First-principles data

HSE06+BSE run on BF2 (P2_1/c) finished: binding energy of the lowest direct exciton = 3.587 eV, energy of the lowest bright exciton = 3.256 eV, refractive index at 589 nm with excitons = 1.481
G0W0+BSE run on ordered MoS1.5Te0.5, two-dimensional crystal finished: binding energy of the lowest direct exciton = 0.493 eV, energy of the lowest bright exciton = 1.852 eV
HSE06+BSE run on Y6MoO12 (R-3) finished: binding energy of the lowest direct exciton = 1.261 eV, energy of the lowest bright exciton = 3.103 eV, refractive index at 589 nm with excitons = 2.162
HSE06+BSE run on post-aragonite CaCO3 (Pmmn) finished: binding energy of the lowest direct exciton = 1.801 eV, energy of the lowest bright exciton = 5.719 eV, refractive index at 589 nm with excitons = 1.834; vs experiment: CaCO3 (calcite): refractive index = 1.658 (at 589 nm, one index of a birefringent crystal)
HSE06+BSE run on C6H12N2O8 (P-1), P = 4 GPa finished: binding energy of the lowest direct exciton = 3.168 eV
G0W0+BSE run on Rb2MgHgF6 (Fm-3m) finished: binding energy of the lowest direct exciton = 2.156 eV, refractive index at 589 nm with excitons = 1.496
HSE06+BSE run on beta-Zn2V2O7 (C2/m), +3.6% shear strain between [010] and [100] finished: binding energy of the lowest direct exciton = 1.109 eV, energy of the lowest bright exciton = 2.932 eV, refractive index at 589 nm with excitons = 2.229
G0W0+BSE run on CS2 (P4_2/mnm) finished: binding energy of the lowest direct exciton = 2.198 eV, energy of the lowest bright exciton = 3.442 eV, refractive index at 589 nm with excitons = 1.898
HSE06+BSE run on Lu2TaNbO8 (P2), same cell size and shape as Gd2TaNbO8 (remark: doubtful) finished: binding energy of the lowest direct exciton = 1.359 eV, energy of the lowest bright exciton = 4.522 eV
HSE06+BSE run on As2O3 (R3m), uniaxial strain ε = -3% along [1-100] finished: binding energy of the lowest direct exciton = 0.730 eV, energy of the lowest bright exciton = 4.072 eV, refractive index at 589 nm with excitons = 2.005; vs experiment: unstrained As2O3 (cubic (arsenolite), Fd-3m): refractive index = 1.755 (single crystal, at 589 nm)
G0W0+BSE run on C4H12Br4FeAs (F-43m) finished: binding energy of the lowest direct exciton = 2.392 eV, energy of the lowest bright exciton = 3.459 eV, refractive index at 589 nm with excitons = 1.646
HSE06+BSE run on RbAgSiCl6 (P312), P = 2 GPa finished: binding energy of the lowest direct exciton = 1.269 eV, reflectance at 589 nm = 8.994 %, refractive index at 589 nm = 1.857